Compound, Space group, Functional, Net moment [μB/atom]
lithium strontium cerium selenide (LiSr2CeSe4), "P2/m, #10", r²SCAN+rVV10, 0.00